Simulation summary

formula  symmetry  system  functional  result
C6 Ge1 Si6 Sn1  Cm  -  HSE06  near-Fermi-level density of states (DOS, window half-width ≈ 0.4 eV) 0.062 states/eV per atom
Hf3Pt2NiAl3  P-62m  (10-10) surface, 12.2 Å film  r2SCAN  avg. NN distance rNN 2.594 Å; extent of the slab's atomic coordinates along the surface normal 10.67 Å; shortest interatomic distance 2.440 Å
N4 Ta1 Ti2 Zr1  P2/m  Sn on the Zr site, 1 in 4  r2SCAN  lattice parameter a 5.362 Å; unit-cell parameter b 3.084 Å; lattice constant c 5.365 Å; average of the 6 shortest interatomic distances from the doping site 2.184 Å; relative change in volume per atom 0.596 %
Ge1 Mg2 Si1 Sr2  P4mm  Pb on the Mg site, 1 in 8  MACE-MPA-0 (machine-learned potential)  substitution energy E_sub 1.12 eV